Simulation summary

r²SCAN predicts that the (100) surface of RuCuAl4 in I422 (8.9 Å film) has a workfunction of 4.40 eV.